Task: estimate the r2SCAN result for Pt3Bi2S2 in I213.
Answer: L* value 76, CIELAB a* -1, CIELAB b* 4 and CIELAB chroma 4

Task: estimate the r2SCAN result for TiPd12In3 in P4/mmm.
Answer: L* value 85, CIELAB a* 0.00, CIELAB b* 6 and CIELAB chroma 6

Q: What does r2SCAN give for Pd4Au3Sb2 in C2/m?
A: The L* value is 80, the CIELAB a* is 0.00, the CIELAB b* is 6 and the CIELAB chroma is 6.

Task: estimate the r²SCAN+rVV10 result for Ba2HfAs3 in Cmcm.
Answer: L* value 63, CIELAB a* 3, CIELAB b* -2 and CIELAB chroma 3

Q: What does r2SCAN give for Ba3Pt2In9 in Immm?
A: The L* value is 80, the CIELAB a* is 1, the CIELAB b* is 2 and the CIELAB chroma is 2.

Q: What does r2SCAN give for ScTiZn6 in P-6m2?
A: The L* value is 76, the CIELAB a* is 5, the CIELAB b* is 1 and the CIELAB chroma is 5.

Task: estimate the r2SCAN result for IrCu2Zn in I-4m2.
Answer: L* value 80, CIELAB a* 3, CIELAB b* 2 and CIELAB chroma 3

Task: estimate the r2SCAN result for LaNiGe in I41md.
Answer: L* value 75, CIELAB a* 3, CIELAB b* 9 and CIELAB chroma 10

Task: estimate the r2SCAN result for SrIn3 in Cmcm.
Answer: L* value 85, CIELAB a* 0.00, CIELAB b* -2 and CIELAB chroma 2

Q: What does r2SCAN give for MnRu3 in P63/mmc?
A: The L* value is 86, the CIELAB a* is -1, the CIELAB b* is -2 and the CIELAB chroma is 2.

Q: What does r2SCAN give for LaRhCuP2 in I-4m2?
A: The L* value is 76, the CIELAB a* is 0.00, the CIELAB b* is 7 and the CIELAB chroma is 7.

Task: estimate the r2SCAN result for Zr3Mn2Cu in P4/mmm.
Answer: L* value 76, CIELAB a* 0.00, CIELAB b* 7 and CIELAB chroma 7

Task: estimate the r2SCAN result for HfZrAu2Ge4 in P4mm.
Answer: L* value 81, CIELAB a* 1, CIELAB b* 0.00 and CIELAB chroma 1

Task: estimate the r2SCAN result for Sc2TaRh3 in Cmmm.
Answer: L* value 70, CIELAB a* 8, CIELAB b* 5 and CIELAB chroma 10

Q: What does r²SCAN+rVV10 give for Pd3VTe4 in R3m?
A: The L* value is 70, the CIELAB a* is 2, the CIELAB b* is -1 and the CIELAB chroma is 3.

Task: estimate the r2SCAN result for Mg8GaAl2 in Immm.
Answer: L* value 92, CIELAB a* -1, CIELAB b* -1 and CIELAB chroma 1

Q: What does r2SCAN give for Mg2Ag2Bi in P4/mbm?
A: The L* value is 91, the CIELAB a* is -2, the CIELAB b* is 2 and the CIELAB chroma is 2.

Q: What does r2SCAN give for Sc4SnAsTe2 in P2/m?
A: The L* value is 68, the CIELAB a* is 1, the CIELAB b* is 1 and the CIELAB chroma is 1.

Task: estimate the r2SCAN result for Tb2Mg3Ni2 in Cmmm.
Answer: L* value 84, CIELAB a* -1, CIELAB b* 3 and CIELAB chroma 4

Task: estimate the r2SCAN result for HfTa5 in Cmmm.
Answer: L* value 72, CIELAB a* 14, CIELAB b* 7 and CIELAB chroma 16

Q: What does r2SCAN give for ScPdAgAu in I-4m2?
A: The L* value is 75, the CIELAB a* is 1, the CIELAB b* is -3 and the CIELAB chroma is 3.

Q: What does r2SCAN give for LaNiGe2 in Cmmm?
A: The L* value is 76, the CIELAB a* is -1, the CIELAB b* is 10 and the CIELAB chroma is 10.

Task: estimate the r2SCAN result for Nb3Mo4 in R-3.
Answer: L* value 80, CIELAB a* 1, CIELAB b* -1 and CIELAB chroma 2

Q: What does r2SCAN give for Ba2PtSn6 in P-3m1?
A: The L* value is 79, the CIELAB a* is 1, the CIELAB b* is 1 and the CIELAB chroma is 2.

Task: estimate the r2SCAN result for Ba2Zn7Ga in P-4m2.
Answer: L* value 85, CIELAB a* -3, CIELAB b* 9 and CIELAB chroma 9

Q: What does r2SCAN give for BaPd2Al in R-3m?
A: The L* value is 75, the CIELAB a* is 5, the CIELAB b* is 5 and the CIELAB chroma is 8.

Task: estimate the r2SCAN result for Hf3Co4Zn in R-3m.
Answer: L* value 75, CIELAB a* -1, CIELAB b* -1 and CIELAB chroma 1

Task: estimate the r2SCAN result for SrAg2InGe in Imm2.
Answer: L* value 76, CIELAB a* -3, CIELAB b* -8 and CIELAB chroma 8

Q: What does r2SCAN give for Nb2Rh3Zn in P4/mmm?
A: The L* value is 82, the CIELAB a* is -1, the CIELAB b* is 4 and the CIELAB chroma is 4.

Task: estimate the r2SCAN result for TiNi3Al2 in P-3m1.
Answer: L* value 73, CIELAB a* 0.00, CIELAB b* -4 and CIELAB chroma 4

Task: estimate the r2SCAN result for Cu5As in Cmmm.
Answer: L* value 79, CIELAB a* 2, CIELAB b* 3 and CIELAB chroma 3

Task: estimate the r2SCAN result for YRhPt in Imma.
Answer: L* value 83, CIELAB a* -1, CIELAB b* 0.00 and CIELAB chroma 1